DFT results

We ran transition-state theory on ωB97M-V//r2SCAN+rVV10 on the reaction O-H* + SiHCl3 → O-SiHCl2* + HCl on amorphous Al2O3 with 7.2 OH per nm² (1.11 nm² cell, gas at 10 Pa) (remark: r2SCAN+rVV10 missed its lab check on sticking probabilities; includes a surface proton's move; one patch of a glass that a learned potential made; other bonds change too; the slab has a lower form) and found that its Arrhenius activation energy of the reaction from the adsorbed state (250 °C) is 0.10 eV and its log10 of the rate constant of the reaction from the adsorbed state in s⁻¹ (250 °C) is 11.9.
We ran transition-state theory on optB88-vdW//r2SCAN+rVV10 on the reaction [CH3O3S]* + Mo(CO)6 → [CH3O3S]Mo(CO)5* + CO at a full inhibitor layer of methanesulfonic acid (bound by MeSO3H + OH* → CH3SO3* + H2O; 3.4 per nm²) on amorphous SiO2 with 4.1 OH per nm² (1.45 nm² cell, gas at 10 Pa) (remark: not checked against measurements; one patch of a glass that a learned potential made; the slab has a lower form; with estimated vibrations) and found that its Arrhenius activation energy of the reaction from the adsorbed state (250 °C) is 1.49 eV, its log10 of the rate constant of the reaction from the adsorbed state in s⁻¹ (250 °C) is -1.4, its log10 of the reverse rate constant in s⁻¹ (250 °C) is 7.9, its Arrhenius activation energy of desorption of the gaseous product (250 °C) is 0.15 eV, its log10 of the rate constant of desorption of the gaseous product in s⁻¹ (250 °C) is 12.1 and its log10 of the reaction probability per collision (250 °C) is -11.4.
We ran transition-state theory on rev-vdW-DF2//r2SCAN+rVV10 on the reaction F* + H2 → H* + HF on TiN(111) with F adsorbed at full coverage in the would-be N positions of the next layer (0.93 nm² cell, gas at 10 Pa) (remark: r2SCAN+rVV10 missed its lab check on barriers) and found that its Arrhenius activation energy of the reaction from the adsorbed state (250 °C) is 1.85 eV, its log10 of the rate constant of the reaction from the adsorbed state in s⁻¹ (250 °C) is -9.0, its log10 of the reverse rate constant in s⁻¹ (250 °C) is 12.7 and its log10 of the reaction probability per collision (250 °C) is -20.8.
When the reaction [CHO2]* + MoO2Cl2 → Cl* + [CHO2]MoO2Cl at a full inhibitor layer of HCOOH (bound by HCOOH + NH2* → CHO2* + NH3; 4.3 per nm²) on amorphous Si3N4 with 4.3 NH2 and 4.3 NH per nm² (1.16 nm² cell, gas at 10 Pa) is calculated with transition-state theory on HSE06-D3(BJ)//r2SCAN+rVV10 (remark: not checked against measurements; from a constrained structure, not a true saddle; its edge-sharing tetrahedra may be unusually reactive; one patch of a glass that a learned potential made; the slab has a lower form; with estimated vibrations), the Arrhenius activation energy of the reaction from the adsorbed state (400 °C) is 0.64 eV, the log10 of the rate constant of the reaction from the adsorbed state in s⁻¹ (400 °C) is 8.5 and the log10 of the reaction probability per collision (400 °C) is -2.7.
We ran transition-state theory on r2SCAN+rVV10 on the reaction HfCl4 → HfCl3* + Cl* at a full inhibitor layer of pyridine (bound by pyridine → pyridine*; 2.5 per nm²) on clean Ru(0001) (1.57 nm² cell, gas at 10 Pa) (remark: not checked against measurements; the inhibitors move aside, over an unknown barrier; with estimated vibrations) and found that its Arrhenius activation energy of the reaction from the adsorbed state (250 °C) is 0.37 eV, its log10 of the prefactor of the reaction from the adsorbed state in s⁻¹ (250 °C) is 13.1, its log10 of the rate constant of the reaction from the adsorbed state in s⁻¹ (250 °C) is 9.6, its log10 of the reverse rate constant in s⁻¹ (250 °C) is 3.4 and its log10 of the forward rate per site in s⁻¹, ignoring the reverse reaction (250 °C) is 4.1.
When the reaction Ru(chd)(CO)3 → Ru(chd)(CO)2* + CO (Ru(chd)(CO)3 = tricarbonyl(1,3-cyclohexadiene)ruthenium) on hydroxylated monoclinic ZrO2(-111), with 4.5 bridging OH per nm² (1.33 nm² cell, gas at 10 Pa) is calculated with transition-state theory on HSE06-D3(BJ)//r2SCAN+rVV10 (remark: r2SCAN+rVV10 missed its lab check on sticking probabilities), the Arrhenius activation energy of the reaction from the adsorbed state (250 °C) is 1.49 eV, the log10 of the rate constant of the reaction from the adsorbed state in s⁻¹ (250 °C) is -1.5, the log10 of the reverse rate constant in s⁻¹ (250 °C) is 5.9 and the log10 of the reaction probability per collision (250 °C) is -11.2.
We ran transition-state theory on optB88-vdW//r2SCAN+rVV10 on the reaction Mo(NtBu)2(NMe2)2 → Mo(NtBu)2(NMe2)* + NMe2* (Mo(NtBu)2(NMe2)2 = bis(tert-butylimido)bis(dimethylamido)molybdenum) at a full inhibitor layer of (dimethylamino)trimethylsilane (bound by SiMe3(NMe2) → SiC5H14N* + ½ H2; 2.0 per nm²), less one molecule per cell, on clean W(110) (1.48 nm² cell, gas at 10 Pa) (remark: not checked against measurements; an unconfirmed saddle; the inhibitors move aside, over an unknown barrier; with estimated vibrations) and found that its Arrhenius activation energy of the reaction from the adsorbed state (250 °C) is 0.38 eV, its log10 of the rate constant of the reaction from the adsorbed state in s⁻¹ (250 °C) is 9.5, its log10 of the reverse rate constant in s⁻¹ (250 °C) is 9.0 and its log10 of the forward rate per site in s⁻¹, ignoring the reverse reaction (250 °C) is 4.1.
When the reaction MeSH → SMe* + H* (by S-H scission; MeSH = methanethiol) on clean Cu(111) (0.88 nm² cell, gas at 10 Pa) is calculated with transition-state theory on optB88-vdW//r2SCAN+rVV10 (remark: r2SCAN+rVV10 missed its lab check on sticking probabilities), the Arrhenius activation energy of the reaction from the adsorbed state (250 °C) is 0.44 eV, the log10 of the rate constant of the reaction from the adsorbed state in s⁻¹ (250 °C) is 8.8, the log10 of the reverse rate constant in s⁻¹ (250 °C) is 4.5 and the log10 of the reaction probability per collision (250 °C) is -1.3.
We ran transition-state theory on r2SCAN+rVV10 on the reaction [C2H3O2]* + HfCp2Me2 → Me* + [C2H3O2]Hf(C5H5)2Me* (HfCp2Me2 = bis(cyclopentadienyl)dimethylhafnium) at a full inhibitor layer of acetic acid (bound by AcOH + OH* → C2H3O2* + H2O; 6.7 per nm²) on amorphous HfO$_{2}$ with 6.7 OH/nm² (1.19 nm² cell, gas at 10 Pa) (remark: not checked against measurements; from a constrained structure, not a true saddle; one patch of a glass that a learned potential made; with estimated vibrations) and found that its Arrhenius activation energy of the reaction from the adsorbed state (250 °C) is 1.87 eV, its log10 of the prefactor of the reaction from the adsorbed state in s⁻¹ (250 °C) is 11.3, its log10 of the rate constant of the reaction from the adsorbed state in s⁻¹ (250 °C) is -6.7, its log10 of the reverse rate constant in s⁻¹ (250 °C) is 11.6 and its log10 of the forward rate per site in s⁻¹, ignoring the reverse reaction (250 °C) is -13.7.
We ran transition-state theory on rev-vdW-DF2//r2SCAN+rVV10 on the reaction O-H* + Ru(tmm)(CO)3 → O-Ru(CO)3(tmm·H)* (Ru(tmm)(CO)3 = tricarbonyl(trimethylenemethane)ruthenium) on amorphous TiO$_{2}$ with 4.1 OH/nm² (1.46 nm² cell, gas at 10 Pa) (remark: this method missed its lab check on sticking probabilities; one patch of a glass that a learned potential made) and found that its Arrhenius activation energy of the reaction from the adsorbed state (250 °C) is 0.99 eV, its log10 of the rate constant of the reaction from the adsorbed state in s⁻¹ (250 °C) is 2.9, its log10 of the reverse rate constant in s⁻¹ (250 °C) is 0.4 and its log10 of the forward rate per site in s⁻¹, ignoring the reverse reaction (250 °C) is -4.8.
When the reaction [C4H9S]* + HfCl4 → Cl* + [C4H9S]HfCl3 at a full inhibitor layer of butanethiol (bound by BuSH → C4H9S* + H*; 5.1 per nm²) on bare TiSi$_{2}$(001) in the C54 phase (1.57 nm² cell, gas at 10 Pa) is calculated with transition-state theory on rev-vdW-DF2//r2SCAN+rVV10 (remark: not checked against measurements; a higher saddle may lie on the way; from a constrained structure, not a true saddle; other bonds change too; the slab has a lower form; with estimated vibrations), the Arrhenius activation energy of the reaction from the adsorbed state (250 °C) is 2.66 eV, the log10 of the rate constant of the reaction from the adsorbed state in s⁻¹ (250 °C) is -13.7, the log10 of the reverse rate constant in s⁻¹ (250 °C) is -3.2 and the log10 of the reaction probability per collision (250 °C) is -27.8.
When the reaction Mo(PhEt)2 → C16H19Mo* + H* (by C-H scission; Mo(PhEt)2 = bis(ethylbenzene)molybdenum) at a full inhibitor layer of acetylacetone (enol) (bound by Hacac → C5H7O2* + ½ H2; 3.3 per nm²), less one molecule per cell, on clean Mo(110) (1.54 nm² cell, gas at 10 Pa) is calculated with transition-state theory on optB88-vdW//r2SCAN+rVV10 (remark: not checked against measurements; with estimated vibrations), the Arrhenius activation energy of the reaction from the adsorbed state (250 °C) is 0.72 eV, the log10 of the rate constant of the reaction from the adsorbed state in s⁻¹ (250 °C) is 5.5, the log10 of the reverse rate constant in s⁻¹ (250 °C) is 1.8 and the log10 of the reaction probability per collision (250 °C) is -3.3.